Computed values

r²SCAN+rVV10 with HSE06 band edges predicts that a cubic CdS(100)/Mg3NF3(100) junction has a valence offset (film less substrate) of 0.579 eV and a conduction offset (film less substrate) of -2.79 eV.

r²SCAN+rVV10 gives I41/amd TiO2(112) on Pm-3m TlBr(110), fit 3 a work of separation of 0.370 J/m², a shortest distance across of 2.61 Å and an interface dipole of 0.620 eV.

r²SCAN+rVV10 gives MgGeN2(010) with an Al(110) overlayer, fit 2 a shortest distance across of 1.84 Å and an interface dipole of 0.294 eV.

r²SCAN+rVV10 predicts that ZnSb(100) with a SrTiO3(100) overlayer has a work of separation of 0.397 J/m², a shortest distance across of 2.13 Å and an interface dipole of -2.07 eV.

HSE06+SOC gives In0.375Ga0.625As/In0.125Al0.3125Ga0.5625As0.5625Sb0.4375 on In0.25Ga0.75As(001) an electron barrier from the first layer into the second of 0.637 eV, a hole barrier from the first layer into the second of -0.318 eV, a calculated first layer's gap of 0.770 eV and a calculated second layer's gap of 1.09 eV.

r²SCAN+rVV10 predicts that CaCN2(01-12) with a CaS(100) overlayer has a work of separation of 0.515 J/m², a shortest distance across of 2.55 Å and an interface dipole of 0.476 eV.

r²SCAN+rVV10 with HSE06 band edges predicts that a NaF(100)/GaP(110) junction has a valence offset (film less substrate) of -4.99 eV and a conduction offset (film less substrate) of 1.63 eV.

r²SCAN+rVV10 with HSE06 band edges gives a Ba2OTe(001)/AlGaN2(010) [wurtzite (10-10)] junction a valence offset (film less substrate) of 0.536 eV and a conduction offset (film less substrate) of -1.44 eV.

DFT (r2SCAN) predicts that SiTi2 [I4/mcm] has a calculated band gap of 0.0 eV.

r²SCAN+rVV10 with HSE06 band edges predicts that a LaGa2(10-11) contact to cubic C(110), fit 2 (remark: this method failed a lab check: a barrier's change between two metals on one substrate) has an electron barrier of 4.10 eV and a hole barrier of 1.21 eV.

r²SCAN+rVV10 gives La4Ti3O12(0001) with a SnS2(0001) overlayer a work of separation of 0.369 J/m², a shortest distance across of 3.20 Å and an interface dipole of 0.118 eV.

HSE06+SOC predicts that the GaSb–InxAl1−xAs (x = 0.0625) heterointerface, (001) orientation, at the in-plane lattice constant of In0.5625Ga0.4375As has an electron barrier from the first layer into the second of -0.245 eV, a hole barrier from the first layer into the second of 1.23 eV, a calculated first layer's gap of 0.655 eV and a calculated second layer's gap of 1.64 eV.

r²SCAN+rVV10 predicts that BaHI(001) with an Ar(100) overlayer has a work of separation of 0.0839 J/m², a shortest distance across of 4.03 Å and an interface dipole of -0.187 eV.

r²SCAN+rVV10 with HSE06 band edges predicts that an AlP(110)/SrCu2O2(100) junction has a valence offset (film less substrate) of 0.377 eV and a conduction offset (film less substrate) of -0.451 eV.

r²SCAN+rVV10 with HSE06 band edges gives a BiOCl(001)/GaP(100) junction a valence offset (film less substrate) of -3.18 eV and a conduction offset (film less substrate) of -2.03 eV.

r²SCAN with HSE06 band edges predicts that a HfC/AlSb(110) Schottky junction (remark: this method failed a lab check: a barrier's change between two contacts on one III–V crystal; this method failed a lab check: a barrier's change between two nitrides or other such compounds on Si or Ge) has an electron barrier of 0.723 eV and a hole barrier of 0.848 eV.